DFT results

formula & system & functional & remark & mean effective coordination number (ECoN) of Si & average bond length around silicon [Å] & mean Si Bader charge [e] & mean per-bond change in bond vector at large distances from the dopants [Å] \\
\hline
M-phase (P21/c) ZrO2 (-111) film with 6 layers of metal ions and vacuum on both sides & 2×1, bare, 1 Si for Zr per cell (89 Å²), dopants in the middle layers of the film & r2SCAN+rVV10 & not checked against measurements & 4.0 & 1.672 & 3.19 & 0.06 \\